Formula  Case  Functional  Remark  Result
atomic H adsorbed on TiN(111), with a full layer of NH in the places of the next N  coverage 1.08 per nm²  r²SCAN+rVV10  an idealized termination  net Bader charge of the adsorbate 0.38 e; work function change upon adsorption -0.12 eV; modulus of the adsorbate's Hirshfeld-projected spin magnetic moment 0.00 μB
amorphous In-Ga oxide (In:Ga = 3:1)  In atom (bonded to 5 O; 3.66 Å from the defect) at an O vacancy holding one H (charge +1; as H on metal; the missing O was bonded to 1 In and 2 Ga; nearest metals Ga at 2.1 Å, In at 2.3 Å, Ga at 2.7 Å, Ga at 3.3 Å and In at 3.5 Å)  LAK on r²SCAN geometries  such values missed their lab check, which had only other elements; a learned potential made the glass  ¹¹⁵In C_Q 314 MHz
amorphous Al₂O₃ with 7.2 OH/nm²  reaction O-H* + HfCpCl3 → O-HfCl3* + CpH (HfCpCl3 = trichloro(cyclopentadienyl)hafnium), surface cell area 1.11 nm²  optB88-vdW//r²SCAN+rVV10  r2SCAN+rVV10 missed its lab check on barriers; a higher saddle may lie on the way; includes a surface proton's move; one patch of a glass that a learned potential made; other bonds change too; the slab has a lower form  transition-state energy relative to the adsorbed state 1.11 eV
GeCl₄ adsorbed on a bare anatase TiO₂(101) slab  coverage 0.86 per nm², reacted: split into GeCl3 (on O and Ti) and Cl (on Ti), 1 Ge-Cl bond opened  HSE06-D3//r²SCAN+rVV10  not checked against measurements; other products may be lower  reactive adsorption energy from the gas (negative if exothermic) -1.41 eV
CH₃NH₂* dissociation to CH₂NH₂* + H* on Si-terminated PtSi(011) (cell axes ordered b < a < c)  -  harmonic transition-state theory on optB88-vdW//rev-vdW-DF2  the same calculation in rev-vdW-DF2 missed its lab check on barriers; the barrier may be too low, as DFT didn't follow the whole path; a much lower path may exist  log10 of the forward rate constant in s⁻¹ at 200 °C -1.2; log10 of the forward rate constant in s⁻¹ at 300 °C 1.3; log10 of the forward rate constant in s⁻¹ at 400 °C 3.2; log10 of the reverse rate constant in s⁻¹ at 300 °C, per site at unit coverages 1.6; log10 of the reactive sticking probability at 300 °C -3.1
ligand substitution [Sc(H₂O)₇]³⁺ + NO₃⁻ → [Sc(NO₃)(H₂O)₅]²⁺ + 2 H₂O in water  ligand, in any protonation state: nitrate  r²SCAN-D4/SMD//B3LYP-D4 with no outer waters  the same calculation in ωB97M-V/SMD missed its lab check; the method's mean absolute error on like measurements is 8.8 log units  common logarithm of the equilibrium binding constant at 25 °C 7.5
Si-terminated IrSi(011) surface with one Si atom at 1.5 Å depth replaced by S  cell edges b₀ < a₀ < c₀, S sits off the site in the optimized structure  r²SCAN+rVV10 on rescaled rev-vdW-DF2 geometries  the same calculation in rev-vdW-DF2 missed its lab check on pure metals  E_sub (S from H₂S(g) − H₂(g), Si to Si(s)) 1.40 eV
gas-phase dissociative ionization e⁻ + ZnCl(OiPr) → Zn(OiPr)⁺ + Cl + 2 e⁻  -  CCSD(T)//ωB97X-D3(BJ)  not checked against measurements  thermochemical threshold at 0 K 12.55 eV
pristine W(110)  surface W atom (bonded to 10 W, and to C of the adsorbate; level with the adsorbate-free surface's top heavy atom) beside intact adsorbed imidazole, surface coverage 0.88 nm⁻²  RPBE ΔSCF on r²SCAN+rVV10 geometries  its lab check passed, but had no case like this  W 4f7/2 core-level binding energy relative to EF (calibrated against one experimental peak) 31.14 eV; ΔEB(W 4f7/2) relative to the substrate line -0.25 eV
wurtzite ZnO with Mg on 66.7% of the cation sites  (0001) film at -2% biaxial strain, one quasi-random Mg32Zn16O48 cell, single domain  r²SCAN+rVV10  not checked against measurements  C11 215 GPa; C12 124 GPa; C13 105 GPa; C33 216 GPa; C44 43 GPa
Co(0001) precovered with one monolayer of H in threefold fcc hollows  reaction H2 → H* + H*, supercell area 0.84 nm², p_gas = 10 Pa  transition-state theory on optB88-vdW//r²SCAN+rVV10  r2SCAN+rVV10 missed its lab check on barriers  Arrhenius activation energy at 250 °C, relative to the adsorbed state 1.45 eV; log10[k(250 °C)/s⁻¹] for the adsorbed precursor state reacting -4.9; log10 of the backward rate constant (s⁻¹) at 250 °C 12.7; log10 of the reaction probability per impingement at T = 250 °C -16.6
MgCl2(10-14)  reaction Mg(CO)2* + 2 Cl* → Mg vacancy + MgCl2(CO)2(g) at a top Mg atom (originally bonded to 5 Cl), 1.56 nm² cell  ωB97M-V//r²SCAN+rVV10  not checked against measurements; a state may be metastable  etch product desorption energy 2.55 eV
electron-induced dipolar dissociation of gaseous RuO₂Br into O⁻ and RuOBr⁺  -  r²SCAN-D4//ωB97X-D3(BJ)  not checked against measurements; a ground state's spin is unsure  thermochemical threshold at 0 K 13.09 eV
hydroxylated (1̄11) face of monoclinic-phase HfO₂ bearing 2.3 terminal and 2.3 bridging OH groups per square nanometer  C atom (bonded to 2 C and F) of intact adsorbed hexafluorobutadiene, surface coverage 0.76 nm⁻²  HSE06 ΔSCF on r²SCAN+rVV10 geometries  its lab check passed, but had no case like this; a bond of the surface opens  C 1s binding energy (referenced to the vacuum level of the adsorbate-free surface, calibrated to one measured line) 292.43 eV
aqueous [Ru(C₂H₃O₂)(H₂O)₅]⁺ ion  octahedral, singlet, ligand bound by 1 carboxyl O; ligand, in any protonation state: acetate  B3LYP-D4/C-PCM with 12 explicit outer waters  -  average Ru–O bond distance for coordinated carboxy groups 2.104 Å; mean Ru–O(water) bond distance 2.155 Å; hydrogen-bond number NHB (donor: solute, acceptor: outer waters) 8; number of H-bonds accepted by the solute from the outer waters 6
amorphous SiO₂ with 4.1 OH/nm²  tricarbonyl(1,3-cyclohexadiene)ruthenium adsorbed on a full inhibitor layer of (dimethylamino)trimethylsilane (bound by SiMe3(NMe2) + H* → SiC3H9* + C2H7N; 2.8 per nm²), surface cell area 1.45 nm²  optB88-vdW//r²SCAN+rVV10  not checked against measurements; one patch of a glass that a learned potential made; the slab has a lower form  adsorption energy for molecular (undissociated) adsorption, negative if favorable -0.75 eV